When Ta solutes at the coherent Σ3 (112) twin, tilt axis [1-10], in bcc Mo (substituting for Mo, 2.74 solute atoms per nm²) is calculated with PBEsol + Landauer transport (remark: the same calculation in r2SCAN missed its lab check on pure metals' clean boundaries; the solute hardly binds there; the solute's site lies off the boundary plane; may not be converged), the specific resistance added to the clean boundary's is 0.063 fΩ m², the specific resistance is 0.711 fΩ m², the mean electron reflection probability is 46.8 % and the Landauer conductance per area is 0.6586 ×10¹⁵ S/m².
When Mn substituting for Al at the Σ3 (112)[1-10] symmetric tilt grain boundary in CsCl-type RuAl (2.29 solute atoms per nm²) is calculated with r2SCAN + Landauer transport (remark: this method missed its lab check on pure metals' clean boundaries; what a magnetic solute adds depends strongly on the functional; the functionals differ on the solute's moment; may not be converged), the specific resistance added to the clean boundary's is 0.252 fΩ m², the specific resistance is 0.907 fΩ m², the mean electron reflection probability is 55.4 % and the Landauer conductance per area is 0.6105 ×10¹⁵ S/m².
We ran PBEsol + Landauer transport on interstitial H at the (131) twin boundary in C54 TiSi2 (1.37 solute atoms per nm², with a the shortest axis and c the longest) (remark: the same calculation in r2SCAN missed its lab check on pure metals' clean boundaries; may not be converged) and found that its specific resistance added to the clean boundary's is 0.020 fΩ m², its specific resistance is 1.94 fΩ m², its mean electron reflection probability is 54.8 % and its Landauer conductance per area is 0.2818 ×10¹⁵ S/m².
When C impurity at the fcc Cu Σ9 (114)[1-10] symmetric tilt GB (interstitial, 3.69 solute atoms per nm²) is calculated with LAK + Landauer transport (remark: the same calculation in r2SCAN missed its lab check on pure metals' clean boundaries; a lower structure may exist; the solute changed the boundary's structure; may not be converged), the specific resistance added to the clean boundary's is 0.293 fΩ m², the specific resistance is 0.415 fΩ m², the mean electron reflection probability is 31.9 % and the Landauer conductance per area is 0.7691 ×10¹⁵ S/m².
We ran r2SCAN + Landauer transport on the hcp-Ru Σ7 (0001) twist GB with Cu at the boundary (substituting for Ru, 2.26 solute atoms per nm²) (remark: this method missed its lab check on pure metals' clean boundaries; the solute changed the boundary's structure; may not be converged) and found that its specific resistance added to the clean boundary's is 0.048 fΩ m², its specific resistance is 0.675 fΩ m², its mean electron reflection probability is 53.2 % and its Landauer conductance per area is 0.7886 ×10¹⁵ S/m².
We ran LAK + Landauer transport on C substituting for Si at the (101) twin boundary in MnP-type NiSi (1.98 solute atoms per nm²) (remark: the same calculation in r2SCAN missed its lab check on pure metals' clean boundaries; a lower structure may exist; may not be converged) and found that its specific resistance added to the clean boundary's is 0.78 fΩ m², its specific resistance is 2.54 fΩ m², its mean electron reflection probability is 61.1 % and its Landauer conductance per area is 0.2408 ×10¹⁵ S/m².
When the Σ5 (210)[001] symmetrical tilt grain boundary of CsCl-type NiAl with interstitial carbon (1.36 solute atoms per nm²) is calculated with LAK + Landauer transport (remark: the same calculation in r2SCAN missed its lab check on pure metals' clean boundaries; may not be converged), the specific resistance added to the clean boundary's is -0.060 fΩ m², the specific resistance is 0.792 fΩ m², the mean electron reflection probability is 44.5 % and the Landauer conductance per area is 0.5625 ×10¹⁵ S/m².
When interstitial C at the Σ9 (221)[1-10] symmetric tilt grain boundary in fluorite CoSi2 (2.36 solute atoms per nm²) is calculated with r2SCAN + Landauer transport (remark: this method missed its lab check on pure metals' clean boundaries; may not be converged), the specific resistance added to the clean boundary's is -0.37 fΩ m², the specific resistance is 1.62 fΩ m², the mean electron reflection probability is 56.8 % and the Landauer conductance per area is 0.3511 ×10¹⁵ S/m².
When the fcc Rh Σ11 (113)[1-10] symmetric tilt GB with Al at the boundary (substituting for Rh, 2.78 solute atoms per nm²) is calculated with LAK + Landauer transport (remark: the same calculation in r2SCAN missed its lab check on pure metals' clean boundaries; may not be converged), the specific resistance added to the clean boundary's is 0.129 fΩ m², the specific resistance is 0.315 fΩ m², the mean electron reflection probability is 42.9 % and the Landauer conductance per area is 1.363 ×10¹⁵ S/m².
When P substituting for Al at the (211) twin boundary in θ-CuAl2 (2.71 solute atoms per nm²) is calculated with PBEsol + Landauer transport (remark: the same calculation in r2SCAN missed its lab check on pure metals' clean boundaries; may include another fault beside the boundary; may not be converged), the specific resistance added to the clean boundary's is 0.237 fΩ m², the specific resistance is 1.10 fΩ m², the mean electron reflection probability is 52.2 % and the Landauer conductance per area is 0.4726 ×10¹⁵ S/m².
When Sn_Mo at the (112)[1-10] STGB in C11b MoSi2 (4.89 solute atoms per nm²) is calculated with r2SCAN + Landauer transport (remark: this method missed its lab check on pure metals' clean boundaries; the solute changed the boundary's structure; may not be converged; sensitive to the cell, as the crystal has few channels), the specific resistance added to the clean boundary's is 7.2 fΩ m², the specific resistance is 22.0 fΩ m², the mean electron reflection probability is 74.1 % and the Landauer conductance per area is 0.03365 ×10¹⁵ S/m².
When O solutes at the symmetric Σ3 (111)[1-10] tilt boundary in bcc W (interstitial, 2.87 solute atoms per nm²) is calculated with LAK + Landauer transport (remark: the same calculation in r2SCAN missed its lab check on pure metals' clean boundaries; the functionals differ widely on the added resistance; may not be converged), the specific resistance added to the clean boundary's is -0.19 fΩ m², the specific resistance is 1.49 fΩ m², the mean electron reflection probability is 52.3 % and the Landauer conductance per area is 0.3516 ×10¹⁵ S/m².